DFT results

At the r2SCAN meta-GGA level, Ag2ZnGeSe4 (I-4) shows a shear elastic modulus of 15.7 GPa, a Young modulus of 43.1 GPa, a Poisson's ratio of 0.37, a ρ_calc of 5.60 g cm⁻³, a B of 55.2 GPa and a universal elastic anisotropy index of 0.67.
According to r2SCAN+rVV10, Y5RhTe4 (I4/mmm) has a shear elastic modulus of 36.2 GPa, a Young modulus of 91.7 GPa, a Poisson's ratio of 0.26, a ρ_calc of 6.29 g cm⁻³, a B of 64.7 GPa and a universal elastic anisotropy index of 1.1.
At the r2SCAN+rVV10 level, BiScS2 (C2/c) shows a shear elastic modulus of 20.0 GPa, a Young modulus of 54.7 GPa, a Poisson's ratio of 0.37, a ρ_calc of 5.41 g cm⁻³, a B of 64.8 GPa and a universal elastic anisotropy index of 7.2.
According to r2SCAN meta-GGA, BaCa2Rh (Cmcm) has a shear elastic modulus of 12.2 GPa, a Young modulus of 30.7 GPa, a Poisson's ratio of 0.26, a ρ_calc of 3.89 g cm⁻³, a B of 19.7 GPa and a universal elastic anisotropy index of 0.61.